{"formula": "Pt5Pd3", "sg": "P4/mmm", "case": "neutral Pt vacancy (site 2 of 3), 32-atom cell, Pt-rich", "xc": "MACE-MPA-0 (machine-learned potential)", "E_form [eV]": 0.94}
{"formula": "Ba3 N2 Ni1 O1", "sg": "P4/mmm", "xc": "HSE", "theoretical width of the largest electronic gap close to EF [eV]": 1.418, "theoretical HOMO-LUMO energy gap ΔEHL [eV]": 1.418, "maximum local spin moment [μB]": 1.258}
{"formula": "ordered In0.5Ga0.125Al0.375N", "sg": "Pm", "case": "V_In (q = 0) defect (site 4 of 4), 32-atom cell", "xc": "TASK", "theoretical width of the largest electronic gap close to EF [eV]": 0.697, "theoretical HOMO-LUMO energy gap ΔEHL [eV]": 0.154}
{"formula": "SnGe2Si2", "sg": "P1", "xc": "GFN1-xTB (tight binding)", "volume per atom [A^3/atom]": 24.6}